an isolated HCl molecule on unsupported graphene perforated by a one-ring, six-atom pore (dissociated and chemically bound to the sheet) was studied in r2SCAN+rVV10 (remark: one such state, which may not be the lowest), where its COM–sheet midplane separation equals 0.00 angstrom, its lateral offset d$_{∥}$ of the centre of mass relative to the defect centre equals 1.10 angstrom, its Bader charge of the molecule's atoms together equals 0.07 e, its shortest Cl(molecule)–C(sheet) distance equals 1.74 angstrom, its shortest H(molecule)–C(sheet) distance equals 1.08 angstrom and its Cl-H distance between the molecule's formerly bonded atoms equals 2.598 Å.